Calculated properties

Formula, Case, Method, Remark, Result
CO adlayer on the Si-terminated Mo₃Si (110) facet, 1.35 nm² surface supercell, optB88-vdW//rev-vdW-DF2, not checked against measurements, "E_ads per adsorbate at 0.7 nm⁻² (average, negative = bound) -1.66 eV; E_ads per adsorbate at 3.0 nm⁻² (average, negative = bound) -1.67 eV; E_ads per adsorbate at 5.9 nm⁻² (average, negative = bound) -1.64 eV; E_ads per adsorbate at 11.8 nm⁻² (average, negative = bound) -1.10 eV"
an adlayer of C6H6 on Si-terminated C54-TiSi2(111), 1.82 nm² cell, r2SCAN+rVV10//rev-vdW-DF2, "not checked against measurements; a forced packing, past saturation", "E_ads per adsorbate at 4.4 nm⁻² (average, negative = bound) 1.16 eV"
N(CH₃)₃(ads) on Rh(111), 1.01 nm² surface supercell, rev-vdW-DF2, -, "E_ads per adsorbate at 1.0 nm⁻² (average, negative = bound) -1.33 eV; E_ads per adsorbate at 2.0 nm⁻² (average, negative = bound) -1.13 eV; E_ads per adsorbate at 3.0 nm⁻² (average, negative = bound) -0.96 eV"
NO(ads) on Mo(110), 1.12 nm² surface supercell, optB88-vdW//rev-vdW-DF2, lies above a mixture of thinner and denser layers in rev-vdW-DF2, "E_ads per adsorbate at 16.0 nm⁻² (average, negative = bound) -2.29 eV"
layer of CH₃ adsorbed on the silicon-terminated (210) face of HfSi (indexed with b < c < a), 1.07 nm² surface supercell, r2SCAN+rVV10//rev-vdW-DF2, "not checked against measurements; the surface itself rearranges; at best metastable in rev-vdW-DF2; a forced packing, past saturation", "E_ads per adsorbate at 12.2 nm⁻² (average, negative = bound) -1.30 eV"
an adlayer of tmeda on Si-terminated NiSi2(111), "1.15 nm² cell, tmeda: tetramethylethylenediamine", optB88-vdW//rev-vdW-DF2, not checked against measurements, "E_ads per adsorbate at 0.9 nm⁻² (average, negative = bound) -1.59 eV; E_ads per adsorbate at 2.6 nm⁻² (average, negative = bound) -1.42 eV"
"CO/NiAl(110), Al/Ni-terminated surface", 0.94 nm² surface supercell, RPBE//rev-vdW-DF2, not checked against measurements, "E_ads per adsorbate at 12.8 nm⁻² (average, negative = bound) -0.38 eV"
AlCl(ads) on Ru(0001), 1.02 nm² surface supercell, optB88-vdW//rev-vdW-DF2, not checked against measurements; the surface itself rearranges, "E_ads per adsorbate at 12.8 nm⁻² (average, negative = bound) -2.55 eV"